Compound; Symmetry; Case; Functional; Result
Na2Sr2PbO5; C2; -; r2SCAN, quasi-harmonic to first order; "mean linear thermal expansion coefficient at 300 K from r2SCAN 11.0 10⁻⁶/K; mean linear CTE (300–1000 K, r2SCAN) 11.9 10⁻⁶/K; average Grüneisen parameter at 300 K (r2SCAN) 1.04; r2SCAN thermal pressure coefficient at 300 K 2.47 MPa/K"
B1 ScSb; -; -; r²SCAN; "minimum over directions of the r2SCAN phonon-limited resistivity ρ at 300 K 16.80 micro-ohm cm; ratio of the largest to the smallest principal resistivity calculated with r2SCAN 1; phonon-limited electrical resistivity at 77 K from the Ziman formula 2.22 micro-ohm cm; temperature coefficient of the phonon-limited resistivity at 300 K in r2SCAN 0.373 % per K; τ_Drude (300 K, r2SCAN) 42.0 fs; r2SCAN plasma frequency 2.63 eV"
ZnSi₂C₄; R3̄m; -; r²SCAN; theoretical VBM–CBM gap 1.01 eV
AuAgMg₂; Fm3̄m; -; r²SCAN; magnetization M 0.00 μB/atom
InTi₃; Pm3̄m; no spin; r²SCAN; E_form -0.16 eV atom⁻¹
ZnHfGeSi; P4/nmm; -; r²SCAN; E_form -0.37 eV atom⁻¹
SnK₂GeH₆; Pm; -; r2SCAN+rVV10; "calculated density 2.65 g/cm3; decomposition energy ΔEd (compound minus competing phases) 25 meV/atom; energy of cohesion 2.49 eV atom⁻¹"
PtReB; R3̄m; -; r²SCAN; "calculated density 17.92 g/cm3; energy of cohesion 6.69 eV atom⁻¹; Fermi-level density of states 0.744 per eV per atom"
LiZnAl; Imma; -; r²SCAN; "solar absorptivity of a planar surface 29 %; localised surface plasmon Q factor (−ε1/ε2) for 250 nm light 1.64; optical reflectivity at a wavelength of 250 nm 68 %; visible light transmittance of a film 10 nm thick 10 %; ΔR between polarizations at 250 nm 7 points"
NiZr₄Si; P4/mcc; -; r²SCAN; root-mean-square Fermi speed ⟨v_F²⟩^(1/2) 2.65 10⁵ m/s
Na2PdH2; I4/mmm; -; r²SCAN; "calculated density 3.63 g/cm3; decomposition energy ΔEd (compound minus competing phases) -37 meV/atom; energy of cohesion 2.51 eV atom⁻¹; Fermi-level density of states 0.07 per eV per atom"
Ca2La3Ge3; P63/mcm; -; r²SCAN; "calculated density 5.05 g/cm3; Fermi-level density of states 0.16 per eV per atom"
Al₄CO₄; Cmc2₁; -; HSE06; "theoretical direct band gap 5.30 eV; calculated density 2.74 g/cm3; decomposition energy ΔEd (compound minus competing phases) -14 meV/atom"
Be₂RbF₅; P321; -; HSE06; theoretical VBM–CBM gap 9.37 eV
MgNi2O4; P2/m; -; PET-OMat, quasi-harmonic to first order, on a structure that the potential relaxed and DFT didn't; "average linear thermal expansion coefficient at 300 K (machine-learning potential) 9.3 10⁻⁶/K; mean linear thermal expansion coefficient from 300 to 1000 K predicted by a machine-learning potential 11.5 10⁻⁶/K; Grüneisen parameter γ at 300 K (MLIP) 1.21; MLIP-predicted isochoric thermal pressure coefficient at 300 K 3.59 MPa/K"
InMg₂Sr₂; Immm; -; GGA-PBEsol; magnetization M 0.00 μB/atom